DFT results

amorphous Ga-Zn oxide (Ga:Zn = 2:1), Ga atom (with a share of the trapped electrons; neighbours O at 1.89, 1.95, 2.00 and 2.02 Å; nearest metal Ga at 2.57 Å; 1.74 Å from the defect) at an O vacancy (charge 0; the missing O was bonded to 3 Ga; nearest metals Ga at 1.6 Å, Ga at 1.7 Å, Ga at 2.4 Å, Ga at 2.8 Å and Zn at 3.1 Å) / HSE06 ΔSCF on r2SCAN geometries (remark: not checked against measurements; a learned potential made the glass; includes a lasting rearrangement of the glass) / Ga 2p binding energy relative to the average for gallium in the defect-free film -1.25 eV
trigonal Ti$_{3}$O [P312], DFT-r2SCAN optimised crystal structure / PBEsol + Boltzmann transport with a constant mean free path (remark: the same calculation in r2SCAN missed its lab check) / apparent charge-carrier density from the modulus of the mean Hall constant at 295 K 1.60 ×10²² cm⁻³ / Hall mobility μ$_{H}$ at 295 K per nanometer of mean free path 1.09 cm²/(V s)
atomic H on the Si-terminated tetragonal MoSi2(112) surface, 1.2 H atoms/nm², most stable site / BEEF-vdW on rescaled rev-vdW-DF2 geometries (remark: the same calculation in rev-vdW-DF2 missed its lab check on pure metals) / dissociative adsorption energy of gaseous H$_{2}$ per H atom (negative for exothermic adsorption) -0.50 eV
2H-WS$_{2}$ (P63/mmc) doped on the W site to Ta/(Ta + W) = 12.5% (2.3×10²¹ cm⁻³), neutral dopants periodically arranged in the layered bulk, cell fixed to the undoped r2SCAN+rVV10 one, spin-orbit interaction omitted / r2SCAN on r2SCAN+rVV10 geometries (remark: the same calculation in HSE06 missed its lab check) / calculated energy gap change of the dopant-free host with an equal number of holes in a homogeneous neutralizing background 0.021 eV / conductivity effective mass of the undoped host with an equal hole concentration in jellium 0.862 m₀ / unscreened Drude plasma frequency of the pure host with equivalent jellium-compensated hole doping 1.92 eV
hydrogenated amorphous silicon carbonitride (a-SiCN:H, 39 at.% H, Si$_{36}$N$_{22}$C$_{28}$H$_{54}$ cell), reaction Si-C + CH3OH → Si-OCH3 + H-C of one molecule with one Si-C bond, scission of a representative 1.87 Å bond, with 1 N and 3 C around the attacked silicon and 2 H and 2 Si around the leaving carbon, whose other bonds lie 105°, 113° and 117° from it / r2SCAN+rVV10 (remark: the glass is a bond-switching model) / calculated band gap at Γ of the host cell before the molecule is added 3.94 eV / calculated supercell band gap at Γ with the unreacted molecule nearby 3.95 eV / calculated gamma-point energy gap of the simulation cell at the TS geometry 3.90 eV / calculated product-state energy gap of the cell at the Gamma point 4.17 eV
Cr on Mo's site beside O on S's site in free-standing monolayer 2H-MoS2 / hybrid DFT (HSE06) (remark: such sites, shapes and spins missed their lab check) / shortest O–Cr bond length, charge state 0 1.98 Å / Bader partial charge on the O atom, cell charge 0 -1.08 e / shortest Cr–O bond length, charge state -1 1.96 Å / Bader partial charge on the Cr atom, cell charge -1 1.34 e / shortest O–Cr bond length, charge state -1 1.96 Å / Bader partial charge on the O atom, cell charge -1 -1.08 e
TiO$_{2}$:Al (α-PbO$_{2}$ structure, 2 Al_Ti and 1 V_O in the 16-f.u. cell), single SQS, zero stress, space group P1 / HSE06 on r2SCAN+rVV10 geometries (remark: not checked against measurements; the α-PbO2-type cell's phonons weren't tested) / calculated VBM–CBM gap 4.21 eV
C [Fd-3m], in tension along [100], other stresses relaxed / DFT (r2SCAN) (remark: not checked against measurements) / engineering tensile strain at peak stress 37.5 %
Si–O bond cleavage in Si(OSiH$_{3}$)F$_{2}$-OSiH$_{3}$ (a cluster model of SiO$_{2}$) by HF together with H$_{3}$O⁺ in aqueous solution, associative reaction path, 1 M etchant as a preformed complex, 3 added explicit waters / B3LYP-D4/C-PCM (remark: this method missed its lab check) / increase in Gibbs energy at 25 °C across the pair of points setting the barrier in ωB97M-V 61.2 kJ/mol
reaction SiHI3* → SiHI2* + I* on Si-terminated ZrSi2(021) (axes c < a < b) / harmonic transition-state theory on RPBE//rev-vdW-DF2 (remark: no saddle, as the path falls straight to the products; the reactant is unbound in this method, so this means little) / log10(k$_{f}$/s⁻¹) at 200 °C 13.0 / log10(k$_{f}$/s⁻¹) at 300 °C 13.1 / log10(k$_{f}$/s⁻¹) at 400 °C 13.1
amorphous ternary oxide containing indium and gallium in a mole ratio of 3 to 1, O atom (bonded to 3 In and 1 Ga at 1.97 to 2.22 Å), defect-free, melt-quenched sample 3 / LAK on r2SCAN geometries (remark: such values missed their lab check; a learned potential made the glass) / ¹⁷O quadrupole coupling C_Q (eQV_zz/h) -2.81 MHz
wz-GaN with a cation-site Er concentration of 8.33%, zero pressure, one Ga$_{44}$Er$_{4}$N$_{48}$ SQS / hybrid DFT (HSE06) (remark: not checked against measurements) / stiffened longitudinal acoustic velocity along c 7.33 km/s
a free-standing (101) film of 5 cation layers cut from tetragonal (P42/nmc) Hf0.5Zr0.5O2, indexed on a 3.6 × 3.6 × 5.2 Å cell, Hf and Zr in alternate planes, 2×1 cell, bare / r2SCAN+rVV10 (remark: not checked against measurements; the k-mesh can miss a band edge) / χ (bulk CBM, two-surface average) 2.82 eV
Ti substituting for W adjacent to V_S in free-standing monolayer 2H-WS$_{2}$ / hybrid DFT (HSE06) / lowest-energy charge state for a mid-gap Fermi level -1 e / maximum stable charge state 0.00 e / minimum stable charge state -2 e
the aqueous equilibrium [Zn(C2H3O2)(H2O)5]⁺ + C2H3O2⁻ ⇌ [Zn(C2H3O2)2(H2O)4] + H2O, ligand, in any protonation state: acetate / ωB97M-V/SMD//B3LYP-D4 with no outer waters (remark: this method missed its lab check; the method's mean absolute error on like measurements is 8.1 log units) / common logarithm of the equilibrium binding constant at 25 °C 5.1 / standard Gibbs free energy of reaction at 25 °C -29.0 kJ/mol
Zr6PtSb2 [P-62m], r2SCAN structure / PBEsol + Boltzmann transport with a constant mean free path (remark: the same calculation in r2SCAN missed its lab check; so anisotropic that a polycrystal's value can lie far from the mean) / apparent charge-carrier density from the modulus of the mean Hall constant at 295 K 0.985 ×10²² cm⁻³ / Hall mobility μ$_{H}$ at 295 K per nanometer of mean free path 3.63 cm²/(V s)